K$_{2}$Ga$_{2}$Sb$_{2}$O$_{7}$ in P$\bar{3}$m1, trigonal; r²SCAN; net magnetization 0.0 μ_B/atom
NaZn$_{2}$GaTe$_{4}$ in I$\bar{4}$2m, tetragonal; HSE; net magnetization 0.0 μ_B/atom
Ag$_{2}$Au$_{3}$Ga in C2/c, monoclinic; r²SCAN; net magnetization 0.0 μ_B/atom
HfSnO$_{4}$ in Cmmm, orthorhombic; HSEsol; net magnetization 0.0 μ_B/atom
RbYP$_{4}$O$_{12}$ in C2/c, monoclinic; r2SCAN+rVV10; net magnetization 0.0 μ_B/atom
Ag$_{2}$HgGeSe$_{2}$S$_{2}$ in C2, monoclinic; HSE; net magnetization 0.0 μ_B/atom
La4CoIn in C2/m; r2SCAN+rVV10; net magnetization 0.0 μ_B/atom
Li$_{2}$La$_{2}$Si$_{3}$ in Cmcm, orthorhombic; r²SCAN; net magnetization 0.0 μ_B/atom
Y$_{3}$Ru$_{2}$Ga$_{9}$ in Immm, orthorhombic; r²SCAN; net magnetization 0.0 μ_B/atom
KLuO2 in R-3m; r2SCANh; net magnetization 0.0 μ_B/atom
Eu2SbI in R-3m; r²SCAN; net magnetization 0.0 μ_B/atom
Cu$_{2}$GeTe$_{2}$Se in Cmc2$_{1}$, orthorhombic; r²SCAN; net magnetization 0.0 μ_B/atom
CsDyO$_{2}$ in P6$_{3}$/mmc, hexagonal; r²SCAN (remark: 4f moments left out); net magnetization 0.0 μ_B/atom
27R-SiC; HSE; net magnetization 0.0 μ_B/atom
Ca$_{2}$Pd$_{2}$Bi in P4/mbm, tetragonal; r²SCAN; net magnetization 0.0 μ_B/atom
Sr$_{10}$Bi$_{4}$O$_{3}$ in I4/mmm, tetragonal; r2SCAN+rVV10; net magnetization 0.0 μ_B/atom
Zn3In2Te6 in R3; r2SCAN+U; net magnetization 0.0 μ_B/atom
Nb$_{4}$CoSi in P4/mcc, tetragonal; GGA-PBEsol; net magnetization 0.0 μ_B/atom
LaSc$_{4}$Ag$_{5}$ in P4/mmm, tetragonal; r²SCAN; net magnetization 0.0 μ_B/atom
CaSiTeO$_{6}$ in P312, trigonal; HSE; net magnetization 0.0 μ_B/atom
orthorhombic Y$_{2}$TiO$_{5}$ in Pnma, orthorhombic; r2SCANh; net magnetization 0.0 μ_B/atom
NiTa2O6 in P42/mnm; r²SCAN; net magnetization 0.0 μ_B/atom
HfTi$_{2}$C$_{3}$ in P$\bar{3}$m1, trigonal; r²SCAN; net magnetization 0.0 μ_B/atom
CaGaON in Pca2$_{1}$, orthorhombic; HSE; net magnetization 0.0 μ_B/atom